{"compound": "reaction cyclo[CH(CH(CH3)2)CH2CH2CH(CH3)CH2CH2]* → cyclo[C(CH(CH3)2)CH2CH2CH(CH3)CH2CH2]* + H* on Ru(10-11)", "method": "RPBE//rev-vdW-DF2", "remark": "a lower path, on which other bonds change too, may exist", "energy of the transition state relative to the gas-phase reactant [eV]": 2.19}
{"compound": "surface reaction AlH2I_ads → AlH2_ads + I_ads on single-crystal Mo(110)", "method": "optB88-vdW//rev-vdW-DF2", "remark": "the same calculation in rev-vdW-DF2 missed its lab check", "energy of the transition state relative to the gas-phase reactant [eV]": -3.58}
{"compound": "formation of 2 NH2* from N2H4* on Rh(111) at a precoverage of 2.0 CH2CHCH2 nm⁻²", "system": "surface cell area 1.01 nm²", "method": "RPBE//rev-vdW-DF2", "remark": "any barrier to entering the layer is left out", "energy of the transition state relative to the gas-phase reactant [eV]": 0.05}
{"compound": "the reaction IrF6* → IrF5* + F* on Ir(111) precovered with 7.8 Si per nm²", "system": "1.03 nm² cell", "method": "rev-vdW-DF2", "remark": "this method missed its lab check on clean surfaces' barriers; the surface itself rearranges; further bonds break past the saddle", "energy of the transition state relative to the gas-phase reactant [eV]": -4.49}